When tetragonal Fe2PtPd [I4/mmm, #139] is calculated with LDA, the magnetic moment is 1.65 μB per atom. We ran MACE-MPA-0 (machine-learned potential) on cubic ordered NaTa0.5Nb0.5O3 [Fm-3m, #225] and found that its volume is 12.8 Å³/atom.